{"compound": "amorphous InGaZnO4 of low density (5.24 g/cm³)", "system": "O atom (bonded to 1 In and 2 Ga at 1.85 to 2.09 Å), defect-free, quenched sample 5", "method": "r²SCAN with semicore states", "remark": "such values missed their lab check; a learned potential made the glass", "NQCC C_Q for ¹⁷O [MHz]": 5.42}
{"compound": "amorphous GaZnO_x (Ga/Zn = 1/2)", "system": "O atom (neighbours Ga at 1.86 Å (which has 4 O), Zn at 1.97 Å (4 O), Zn at 2.01 Å (4 O), Zn at 2.34 Å (4 O); 1.54 Å from the defect) at an O vacancy (charge +2; the missing O was bonded to 2 Ga and 2 Zn; nearest metals Zn at 1.6 Å, Zn at 2.1 Å, Ga at 2.4 Å, Ga at 2.9 Å and Zn at 3.1 Å)", "method": "LAK on r²SCAN geometries", "remark": "such values missed their lab check; a learned potential made the glass; includes a lasting rearrangement of the glass", "NQCC C_Q for ¹⁷O [MHz]": 3.98, "ηQ": 0.50}
{"compound": "amorphous multicomponent oxide with In, Ga and Zn cations in a mole ratio of 2:1:2", "system": "O atom (bonded to 1 Ga and 3 Zn; 3.67 Å from the defect) at interstitial H (charge +1; as a hydroxyl; nearest metals Zn at 2.5 Å, Zn at 2.5 Å, Zn at 2.5 Å, In at 2.6 Å and In at 2.7 Å)", "method": "LAK on r²SCAN geometries", "remark": "such values missed their lab check; a learned potential made the glass; the structure isn't a minimum in HSE06", "NQCC C_Q for ¹⁷O [MHz]": 2.70}
{"compound": "amorphous InZnO_x (In/Zn = 1/5)", "system": "O atom (bonded to 1 In and 3 Zn; 3.25 Å from the defect) at an O vacancy (charge +2; the missing O was bonded to 3 In and 2 Zn; nearest metals In at 2.5 Å, In at 2.5 Å, Zn at 2.5 Å, In at 2.6 Å and Zn at 2.7 Å)", "method": "DFT-r2SCAN", "remark": "such values missed their lab check; a learned potential made the glass; the sign means little, as η is near 1", "NQCC C_Q for ¹⁷O [MHz]": 2.41, "ηQ": 0.94}
{"compound": "amorphous multicomponent oxide with In, Ga and Zn cations in a mole ratio of 3:1:1", "system": "O atom (bonded to 4 In at 2.16 to 2.37 Å), non-defective cell, melt-quench realization 4", "method": "DFT-r2SCAN", "remark": "such values missed their lab check; a learned potential made the glass", "NQCC C_Q for ¹⁷O [MHz]": 2.52, "ηQ": 0.72}
{"compound": "amorphous multicomponent oxide with In, Ga and Zn cations in a mole ratio of 1:3:6", "system": "O atom (bonded to 2 Ga and 2 Zn; 2.62 Å from the defect) at an O vacancy (charge +2; the missing O was bonded to 1 Ga and 3 Zn; nearest metals Zn at 2.1 Å, Zn at 2.4 Å, Ga at 2.5 Å, Ga at 2.9 Å and Zn at 3.2 Å)", "method": "LAK on r²SCAN geometries", "remark": "such values missed their lab check; a learned potential made the glass; the structure isn't a minimum in HSE06; includes a lasting rearrangement of the glass", "NQCC C_Q for ¹⁷O [MHz]": 3.30}
{"compound": "amorphous Ga-Zn oxide (Ga:Zn = 1:1)", "system": "O atom (bonded to 3 Ga; 3.51 Å from the defect) at interstitial H (charge -1; as a hydroxyl; nearest metals Ga at 2.4 Å, Zn at 2.4 Å, Ga at 2.7 Å, Ga at 2.8 Å and Ga at 2.8 Å)", "method": "HSE06 on r²SCAN geometries", "remark": "such values missed their lab check; a learned potential made the glass; metals trap two of the electrons, and in HSE06 such forms are almost never as stable as charge +1; includes a lasting rearrangement of the glass", "NQCC C_Q for ¹⁷O [MHz]": 6.14}
{"compound": "amorphous multicomponent oxide with In, Ga and Zn cations in a mole ratio of 5:1:3", "system": "O atom (bonded to 2 In and 1 Zn; to 2 In and 2 Zn without the defect; 1.64 Å from the defect) at interstitial H (charge +1; as a hydroxyl; nearest metals Zn at 2.4 Å, In at 2.7 Å, In at 2.9 Å, In at 2.9 Å and In at 2.9 Å)", "method": "DFT-r2SCAN", "remark": "such values missed their lab check; a learned potential made the glass; includes a lasting rearrangement of the glass", "NQCC C_Q for ¹⁷O [MHz]": 3.35, "ηQ": 0.39}
{"compound": "amorphous In2O3", "system": "O atom (bonded to 3 In; 1.93 Å from the defect) at an O vacancy (charge +2; the missing O was bonded to 4 In; nearest metals In at 1.9 Å, In at 2.3 Å, In at 2.6 Å, In at 2.8 Å and In at 3.0 Å)", "method": "LAK on r²SCAN geometries", "remark": "such values missed their lab check; a learned potential made the glass; the sign means little, as η is near 1", "NQCC C_Q for ¹⁷O [MHz]": 3.25}
{"compound": "amorphous InZnO_x (In/Zn = 1/1)", "system": "O atom (bonded to 2 In and 2 Zn; 3.60 Å from the defect) at interstitial H (charge +1; as a hydroxyl; nearest metals In at 2.5 Å, In at 2.7 Å, In at 2.7 Å, Zn at 2.8 Å and Zn at 2.9 Å)", "method": "LAK on r²SCAN geometries", "remark": "such values missed their lab check; a learned potential made the glass; includes a lasting rearrangement of the glass", "NQCC C_Q for ¹⁷O [MHz]": 2.81}
{"compound": "amorphous multicomponent oxide with In, Ga and Zn cations in a mole ratio of 1:1:2", "system": "O atom (bonded to 2 In and 2 Zn at 2.02 to 2.23 Å), non-defective cell, melt-quench realization 4", "method": "LAK on r²SCAN geometries", "remark": "such values missed their lab check; a learned potential made the glass; the sign means little, as η is near 1", "NQCC C_Q for ¹⁷O [MHz]": -1.84}
{"compound": "amorphous In-Ga-Zn oxide (In:Ga:Zn = 1:4:1)", "system": "O atom (bonded to 4 Ga; 2.81 Å from the defect) at an O vacancy holding two H (charge 0; as two H on metals; the missing O was bonded to 3 Ga; nearest metals Ga at 1.8 Å, Ga at 2.0 Å, Ga at 2.4 Å, Ga at 2.8 Å and Zn at 3.2 Å)", "method": "LAK on r²SCAN geometries", "remark": "such values missed their lab check; a learned potential made the glass", "NQCC C_Q for ¹⁷O [MHz]": 2.46}